First-principles data

With r2SCAN+rVV10, we obtain for CoGd$_6$Te$_2$ (P$\bar{6}$2m) a Gd 5d partial density of states at the Fermi level per eV per Gd atom of 0.82, a Gd 4f partial density of states at the Fermi level per eV per Gd atom of 0.043, a Co 3d partial density of states at the Fermi level per eV per Co atom of 0.99, a Te 5s partial density of states at the Fermi level per eV per Te atom of 0.015 and a Te 5p partial density of states at the Fermi level per eV per Te atom of 0.074.